{"compound": "La4RhLi3", "space_group": "Pmm2", "method": "PET-MAD-S 1.6 (machine-learned potential)", "remark": "doubtful: it relaxed to a cell whose proportions differ from the given one's by over 8%", "lowest optical phonon at the zone centre (negative if imaginary) [cm⁻¹]": 21.61}
{"compound": "SnSb2O6", "space_group": "C2/c", "method": "HSE06", "calculated band gap [eV]": 0.33}
{"compound": "GaCo3", "space_group": "Pm-3m", "system": "+2% equibiaxial strain in (001), other strain components zero", "method": "PBEsol", "mean distance to the nearest neighbour [Å]": 2.524, "shortest distance from Ga to its first shell of neighbours [Å]": 2.524, "longest distance from Ga to its first shell of neighbours [Å]": 2.549}
{"compound": "Pd6AlTe", "space_group": "P4/mmm", "system": "fixed ScPd6Te cell", "method": "PBEsol", "bulk modulus [GPa]": 146}
{"compound": "InPd6Mn", "space_group": "P4/mmm", "method": "SevenNet-0 (machine-learned potential)", "volume [Å³ per atom]": 15.9}
{"compound": "LaY2Fe9", "space_group": "R-3m", "method": "r2SCAN", "remark": "doubtful: it includes the strain energy of another functional's geometry", "formation energy [eV per atom]": 0.11}
{"compound": "C10H10O4S2", "space_group": "P-1", "system": "pressure: 6 GPa", "method": "HSE06+D3", "calculated smallest direct gap [eV]": 3.880, "hole mass (harmonic mean over directions) [m_e]": 1.069}
{"compound": "GdLi3Sb2", "space_group": "P-3m1", "method": "PBEsol", "volume [Å³ per atom]": 20.9}
{"compound": "NiPt4Mn3", "space_group": "Cmmm", "system": "uniaxial [100] strain of +1.2%", "method": "r2SCAN", "density of states within about 0.4 eV of the Fermi level [states/eV per atom]": 0.564, "largest spin moment on one atom [μB]": 3.906}
{"compound": "K2CaSe2", "space_group": "P-3m1", "system": "+0.8% (10-10) biaxial strain", "method": "r2SCAN", "mean electron effective mass [electron masses]": 0.28}
{"compound": "AgRbCsSb", "space_group": "P21/m", "method": "revM11", "calculated smallest direct gap [eV]": 5.559}
{"compound": "Cu4MnS5", "space_group": "I-4", "method": "HSE06", "density of states within about 0.2 eV of the Fermi level [states/eV per atom]": 0.250, "spin polarisation near the Fermi level [%]": 97.46, "largest spin moment on one atom [μB]": 3.275}